Computed values

Ti (space group P6_3/mmc), free-standing (0001) slab, 0.46 nm thick,, 2-layer slab | RPBE on rescaled r2SCAN geometries | maximum magnetic moment per atomic site 0.85 μ_B | min. on-site moment μ_min (negative if antiparallel to μ_max) -0.85 μ_B | Σμ_i over all atoms in the 2-atom cell 0.00 μ_B
conversion of adsorbed 1,3-cyclohexadiene into cyclo[CH2CHCHCHCHCH]* and H* on Rh(111) precovered with 9.9 F/nm², 1.01 nm² cell, chd: 1,3-cyclohexadiene | rev-vdW-DF2 | carbon-hydrogen distance in the activated complex (bond being broken) 1.49 Å | absolute value of the transition-state imaginary frequency, frozen slab 677 cm^-1 | net Bader charge on the adsorbate in the activated complex 0.60 e | ZPE correction to Ea,fwd -0.08 eV
ZrSi2 (space group Cmcm), Pd_Si, most favorable crystallographically distinct site | optB86b-vdW on r2SCAN geometries (remark: not checked against measurements) | heat of solution of palladium (references: bulk Pd and bulk Si) -0.57 eV
α-quartz SiO2(0001) with a surface F density of 9.7 nm⁻², etch step (*O)SiF3 + CF4(g) → *OCF3 + SiF4(g) (CF4 breaking the last Si-O back bond; once the site has reacted with 1 HF), periodic slab with a lateral area of 1.44 nm² | HSE06-D3(BJ)//r2SCAN+rVV10 (remark: one edge is a state of the slab's back) | calculated initial thin-slab band gap including surface states 7.74 eV | position of the slab's highest filled level prior to reaction, with the vacuum level set to zero -10.19 eV | position of the slab's lowest empty level prior to reaction, with the vacuum level set to zero -2.46 eV | calculated transition-state bandgap of the thin slab with surface states 4.09 eV | calculated gap between the highest occupied and lowest unoccupied levels of the thin slab, surface states included, after the step and loss of any gaseous product 7.68 eV | position of the slab's highest occupied electronic level after the step and loss of any gaseous product (vacuum level set to zero) -10.11 eV
amorphous ternary oxide containing indium and zinc in a mole ratio of 5 to 1, O atom (bonded to 2 In and 2 Zn; to 1 In and 2 Zn without the defect; 3.92 Å from the defect) at an O vacancy (charge +2; the missing O was bonded to 4 In; nearest metals In at 1.8 Å, In at 2.4 Å, In at 2.9 Å, In at 3.0 Å and Zn at 3.2 Å) | HSE06 on r2SCAN geometries (remark: such values missed their lab check; a learned potential made the glass) | ¹⁷O quadrupolar coupling constant C_Q -2.20 MHz
GaN, S_N–Mg_Ga pair, charge state 0 | r2SCAN meta-GGA (remark: such values missed their lab check) | mean initial-state N 1s binding energy shift of 3 atoms at 2.4 Å from the defect centre, relative to the pristine crystal -0.85 eV | initial-state N 1s core-level shift ΔEB with respect to the perfect crystal for the atom at 3.9 Å from the defect centre 0.08 eV
amorphous Ga2O3, O atom (bonded to 3 Ga at 1.79 to 1.92 Å), defect-free, quenched sample 5 | LAK on r2SCAN geometries (remark: such values missed their lab check; a learned potential made the glass) | ¹⁷O quadrupolar coupling constant C_Q 4.26 MHz
gaseous SnCl3(NCO), name: trichloro(isocyanato)tin | binary-encounter-Bethe (BEB) theory on G0W0 levels//ωB97X-D3(BJ) (remark: this method missed its lab check) | total electron-impact ionization cross section at the peak 17.1 Å²
Si(100)-(2×1), with one Br on each dimer atom, one impact of a neutral 25 eV F atom, incident along the normal, on a line that passes 0.93 Å from Br 2.1 Å above the top and 0.70 Å from Si at the top, slab at 0 K, at the moment of the greatest force on the projectile | r2SCAN molecular dynamics (remark: one trajectory, not a mean) | F_projectile 71.0 eV/Å | d(projectile–nearest Si) 1.12 Å | depth of the incident particle beneath the highest host atom (negative when above) -0.61 Å | projectile kinetic energy 4.14 eV
luzonite Ga0.75Al0.25As (space group P-43m), La_Ga, atomically ordered alloy | r2SCAN meta-GGA | Bader charge of the La atom in charge state 0 1.65 e
In-Ga-Zn oxide (amorphous, 1:2:1 metal atomic ratio), O atom (bonded to 1 In and 2 Ga; 3.58 Å from the defect) at interstitial H (charge +1; as a hydroxyl; nearest metals Ga at 2.4 Å, Ga at 2.5 Å, In at 2.6 Å, Ga at 2.7 Å and In at 3.0 Å) | LAK on r2SCAN geometries (remark: such values missed their lab check; a learned potential made the glass) | ¹⁷O quadrupolar coupling constant C_Q 5.11 MHz
uncoated rutile-phase SnO2(110), ordered monolayer of the alcohol C8H18O (R-OH → RO* + H*, R = octyl, H* on a surface anion), grafting density 4.66 molecules/nm², 2 per simulation cell | rev-vdW-DF2 (remark: this kind of calculation missed its lab check; sensitive to the slab's thickness; protons moved, so the layer isn't quite the equation's product) | monolayer thickness (top atom of the uncoated surface to top atom of the molecules, excluding H) 8.6 Å
diamond(111) with each outermost C atom bearing one H, ordered monolayer of the alkene C6H12 (C-H* + R-CH=CH2 → C-CH2CH2R*, R = butyl) | rev-vdW-DF2 (remark: this kind of calculation missed its lab check) | SAM packing density with the lowest energy per adsorbate (3.65 vs 4.56 vs 5.21) 4.56 molecules/nm²
In-Ga-Zn oxide (amorphous, 1:4:1 metal atomic ratio), In atom (bonded to 6 O; 3.99 Å from the defect) at interstitial H (charge -1; as a hydroxyl; nearest metals Ga at 2.4 Å, Ga at 2.5 Å, In at 2.5 Å, Ga at 3.3 Å and Ga at 3.5 Å) | r2SCAN meta-GGA (remark: not checked against measurements; a learned potential made the glass; the structure isn't a minimum in HSE06; metals trap two of the electrons, and in HSE06 such forms are almost never as stable as charge +1; includes a lasting rearrangement of the glass; without the cell's charged background, about 0.2 eV higher per unit of positive charge; with the core hole its sign may differ) | initial-state In 1s core-level binding energy shift relative to the In average in the defect-free film -0.28 eV | In 1s binding energy shift without final-state effects, relative to the same atom in the absence of the defect -0.07 eV
gas-phase protolysis Rh(C2H4)2(acac) + HBr → Rh(C2H4)2Br + Hacac, Hacac: acetylacetone (enol), acac: acetylacetonate | transition-state theory with Eckart tunneling on r2SCAN-D4//ωB97X-D3(BJ) (remark: the same calculation in ωB97M-V missed its lab check on rates) | common logarithm of the high-pressure limiting rate coefficient in cm³ molecule⁻¹ s⁻¹ at 100 °C -14.5 | common logarithm of the high-pressure limiting rate coefficient in cm³ molecule⁻¹ s⁻¹ at 200 °C -14.2 | common logarithm of the high-pressure limiting rate coefficient in cm³ molecule⁻¹ s⁻¹ at 300 °C -14.0 | common logarithm of the high-pressure limiting rate coefficient in cm³ molecule⁻¹ s⁻¹ at 400 °C -13.9
ZrC (space group Fm-3m), potassium impurity atoms dissolved, chemical potentials bounded by the elemental phases or spontaneous vacancy formation, competing compounds not considered | PBEsol on r2SCAN geometries (remark: the same calculation in r2SCAN missed its lab check; this route is in doubt) | Zr-rich equilibrium activation enthalpy of diffusion via V_Zr, with its most stable site as the zero of energy 7.94 eV | equilibrium activation energy for diffusion by the Zr vacancy mechanism, relative to its most stable site (C-rich limit) 6.97 eV